Simulation summary

When Fe$_{2}$SrBa$_{2}$O$_{6}$ in #139 is calculated with r2SCAN, the net magnetization is 0.00 μ_B/atom.

When half-Heusler MgCuSb in F-43m is calculated with r2SCAN, the shear modulus is 44 GPa and the Young's modulus E is 110 GPa.

We ran r2SCAN on BiCsO$_{3}$ in #148 and found that its net magnetization is 0.00 μ_B/atom.

We ran PBE on TaNbNi2B2 in Pmn21 and found that its formation enthalpy is -0.61 eV/atom.

When VMnK$_{2}$F$_{6}$ in #225 is calculated with r2SCAN, the formation enthalpy is -3.05 eV/atom.

When NaGaBr2Cl2 in Cmcm is calculated with HSE06, the calculated E$_{g}$^dir is 4.38 eV.

When GaFe$_{9}$Zn$_{2}$O$_{16}$ in #6 is calculated with r²SCAN+U, the atomic volume is 10.8 Å3/atom.

We ran HSE06 on BiCa$_{3}$S$_{3}$Br$_{3}$ in #166 and found that its calculated E$_{g}$^dir is 1.81 eV.

We ran r2SCAN on PtFe$_{4}$ in #87 and found that its bulk elastic modulus is 197 GPa.

We ran r2SCAN on RhMgCaH$_{6}$ in #216 and found that its net magnetization is 0.00 μ_B/atom.

We ran r2SCAN on FeCrB$_{3}$ in #63 and found that its largest local moment is 1.70 μB, its net magnetization is 0.00 T, its Fermi-level spin polarization magnitude is 0.0 % and its energy by which FM order is favored over the best competing order is -15 meV per magnetic atom.

We ran r2SCAN on Tl$_{2}$K$_{4}$O$_{3}$ in #12 and found that its atomic volume is 22.9 Å3/atom.